CdNd [Pm3̄m] was studied in MVS, where its DOS near EF (about ±0.4 eV) equals 2.760 states/eV per atom, its degree of spin polarisation around EF equals 76.99 % and its maximum local spin moment equals 3.487 μB.
Within r2SCAN, BiCd₂CsRbSb [Pma2] (periodic 2/2 multilayer) is found to have a cell volume per atom of 36.9 Å^3/atom.
Within AM05, Ti₃Zn [Pm3̄m] is found to have a DOS near EF (about ±0.4 eV) of 1.215 states/eV per atom.
Within optPBE-vdW, Bi₂ClISe₂ [P3m1] (periodic 2/2 multilayer) is found to have a cell volume per atom of 33.8 Å^3/atom.
Fe2Pt2NiAuCu2 [P-4m2] (1 + 1 superlattice) was studied in MS1, where its DOS near EF (about ±0.4 eV) equals 0.416 states/eV per atom, its degree of spin polarisation around EF equals -36.75 % and its maximum local spin moment equals 3.227 μB.
Within MACE-MPA-0 (machine-learned potential), In2AsP [P4/mmm] (3 + 3 superlattice) is found to have a bulk modulus B0 of 71 GPa.
Within HSE06, CSeY₂ [R3m] is found to have a theoretical band gap of 1.00 eV.
Ge₂IrRh [P2₁/c] (periodic 2/2 multilayer) was studied in HISS, where its DOS near EF (about ±0.4 eV) equals 0.363 states/eV per atom.